Simulation summary

Within r²SCAN, tetragonal Si2CGe in P-4m2, no. 115 is found to have an average DOS within approximately ±0.4 eV of the Fermi level of 0.117 states/eV per atom.
Within GGA-PBEsol, a neutral In vacancy (V_In) in tetragonal AlIn2Sb3 in I-4m2, no. 119 (30-atom cell, μi = μi(pure element)) is found to have a formation energy E_f of 2.29 eV.
The (11-20) face of rhombohedral ordered PbSe0.5Te0.5 in R-3m, no. 166 (8.9 Å slab) was studied in GGA-PBEsol, where its average nearest-neighbor distance equals 2.905 Å, its vertical distance between the film's topmost and bottommost nuclei equals 6.929 Å and its closest atom–atom distance equals 2.857 Å.
Within HSE06@PBE, the (010) surface of LaTaO4 in P2/c (17.0 Å film) is found to have a calculated electronic band gap of 5.91 eV.
monoclinic ordered Cs1.5Rb0.5Se3 in Cm, no. 8 was studied in GGA-PBEsol, where its hole effective mass (harmonic mean over directions) equals 1.485 m_0 and its ΔE_mix vs. Cmc21 Rb2Se3 and Cmc21 Cs2Se3 equals 5.255 meV atom⁻¹.
Within PBE+D3(BJ), a sheet of In2SeS in Cm (2 layers) is found to have an average nearest-neighbor distance of 2.573 Å, a thickness d from the bottommost to the topmost atom of 13.71 Å and an avg. interlayer spacing of 8.225 Å.
A neutral Ga vacancy (V_Ga) (6-fold site) in monoclinic AlGaO3 in Cm, no. 8 (30 atoms per supercell) was studied in RPBE, where its total spin magnetic moment of the cell equals 3 μB and its maximum site-projected spin moment equals 0.426 μB.
Within r²SCAN, an As-on-Te substitution (As_Te) (site 1 of 4) in hexagonal ordered W0.75Mo0.25Te2 in P-6m2, no. 187 (x_As = 12.5%) (remark: doubtful: the cells may differ in a second way, such as a distortion that only some of them made, so their differences needn't come from the stated change) is found to have a total spin magnetic moment of the cell of 0.406 μB and a maximum site-projected spin moment of 0.201 μB.
A neutral Nb vacancy (V_Nb) in monoclinic ordered Ta0.5Nb0.5P2 in Cm, no. 8 (36-atom cell, μi = μi(pure element)) was studied in GGA-PBE, where its formation energy E_f equals 5.69 eV.
Within GGA-PBEsol, neutral antisite S on the Si sublattice (S_Si) in HP3-SiS2 (Si-rich limit, 24-atom supercell) is found to have a formation energy E_f of 5.06 eV.
The (010) face of monoclinic ordered AlP0.25As0.75 in Cm, no. 8 (9.9 Å slab) was studied in GGA-PBEsol, where its electron affinity χ equals 3.99 eV.
Neutral antisite Ge on the Si sublattice (Ge_Si) (site 3 of 4) in trigonal ordered Si0.5Ge0.5 in P3m1, no. 156 (32 atoms per supercell) was studied in r²SCAN, where its calculated widest band gap in the vicinity of the Fermi level equals 0.472 eV and its calculated E_LUMO − E_HOMO equals 0.472 eV. In the lab, Si0.5Ge0.5 (alloy, amorphous) shows an optical gap of 1.45 eV (film, hydrogenated a-Si,Ge:H, about 50 at.% Ge, glow discharge, Tauc plot).
Ga6AlIn5As3Sb9 in Cm was studied in PET-OMat-S (machine-learned potential), where its formation energy equals -0.16 eV per atom.
Within GGA-PBEsol, N substituting for O in scheelite SrWO4 in I41/a (12.5% N) is found to have a total spin magnetic moment of the cell of 1 μB and a maximum site-projected spin moment of 0.469 μB.
The (010) face of orthorhombic ordered Mg0.8Cd0.2O in Immm, no. 71 (6.6 Å slab) was studied in PBE+D3 (remark: doubtful: it includes the strain energy of another functional's geometry), where its E_surf equals 1.17 J m-2.
Within GGA-PBE, the (001) face of orthorhombic FeSb2 in Pnnm, no. 58 (5.0 Å slab) is found to have an average nearest-neighbor distance of 2.447 Å, a vertical distance between the film's topmost and bottommost nuclei of 3.096 Å and a closest atom–atom distance of 2.316 Å.
Within LDA, LaIn6 in P4/nbm is found to have an average DOS within approximately ±0.4 eV of the Fermi level of 0.250 states/eV per atom.
Within GGA-PBE, the (100) face of tetragonal Sn2CdBeP4 in I-4, no. 82 (11.3 Å slab) is found to have an ionisation energy of 4.88 eV.
Within BLYP, a Ga-on-Si substitution (Ga_Si) in sinoite (Si2N2O) (substituted fraction x = 1/12) (remark: doubtful) is found to have a total spin magnetic moment of the cell of 0.226 μB and a maximum site-projected spin moment of 0.038 μB.
A neutral N vacancy (V_N) (site 2 of 8) in monoclinic ordered Ge0.5Si2.5N4 in Pm, no. 6 (28 atoms per supercell) was studied in GGA-PBE, where its average nearest-neighbor outward relaxation at the defect site equals -0.075 Å and its largest atomic shift in the host crystal equals 0.198 Å.
The (11-20) face of niccolite (NiAs) (7.3 Å slab) was studied in r²SCAN, where its work function Φ equals 5.08 eV.
Within r²SCAN, the (110) face of tetragonal CoFeTaSc in P4mm, no. 99 (4.3 Å slab) (remark: doubtful) is found to have a spin polarisation of the electronic states near the Fermi level of -11.52 %.
A neutral Ga vacancy (V_Ga) in tetragonal ordered CuGa0.5Al0.5Se2 in I-4, no. 82 (40-atom cell, μi = μi(pure element)) was studied in GGA-PBEsol, where its formation energy E_f equals 2.53 eV.
Within PET-OMAD-S (machine-learned potential), the (001) face of CrB-type SrSi (8.1 Å slab) is found to have an E_surf of 0.71 J m-2.